Computed values

Task: estimate the rev-vdW-DF2 result for AsSeF [P2_1/m, No. 11].
Answer: E_form -0.91 eV/atom

Q: What does GGA-PBEsol give for BiNbO4 [Cm]?
A: The E_form is -2.10 eV/atom.

Q: What does MS2 give for TiCrSi3C5 [P3m1, No. 156] (remark: doubtful: it includes the strain energy of another functional's geometry)?
A: The E_form is 0.05 eV/atom.

Q: What does HSE give for Ti2Nb [Cmcm]?
A: The E_form is 0.11 eV/atom.

Q: What does r2SCAN+D3(BJ) give for chalcopyrite BeSiAs2 [I-42d, No. 122] (remark: doubtful: it includes the strain energy of another functional's geometry)?
A: The E_form is -0.29 eV/atom.

Q: What does PET-MAD-S 1.6 (machine-learned potential) give for CdPbSnSe3 [P3m1, No. 156]?
A: The E_form is -0.58 eV/atom.

Q: What does OFR2 give for ScNbS4 [P2/c, No. 13]?
A: The E_form is -1.33 eV/atom.

Task: estimate the TM result for Zr4Nb4SiGe3 [I4mm, No. 107] (remark: doubtful: it includes the strain energy of another functional's geometry).
Answer: E_form -0.82 eV/atom

Task: estimate the GGA-PBEsol result for LiYAuIn [F-43m, No. 216].
Answer: E_form -0.69 eV/atom

Q: What does WC give for AgTlTe [Pnma] (remark: doubtful: it includes the strain energy of another functional's geometry)?
A: The E_form is -0.12 eV/atom.
When AgTlTe (Pnma) is measured, the formation enthalpy is -63.6 kJ/mol (298 K, EMF).

Task: estimate the HSE result for Au10ZnAg [C2/m, No. 12].
Answer: E_form -0.07 eV/atom

Task: estimate the HSE result for Rh2InSn [P4/mmm, No. 123].
Answer: E_form -0.59 eV/atom

Task: estimate the GGA-PBEsol result for Sr2YFeO6 [Fm-3m, No. 225] (remark: not the ground state).
Answer: E_form -2.55 eV/atom

Q: What does PET-OMat-S (machine-learned potential) give for CsN3 [R-3m]?
A: The E_form is -0.25 eV/atom.
In experiments on CsN3 (I4/mcm), the formation enthalpy is -2.4 kcal/mol (298 K).

Task: estimate the MS-PBEl result for W3Ag [Immm, No. 71] (remark: doubtful: it includes the strain energy of another functional's geometry).
Answer: E_form 0.56 eV/atom

Q: What does SevenNet-l3i5 (machine-learned potential) give for NiRhAl2 [P3m1]?
A: The E_form is -0.21 eV/atom.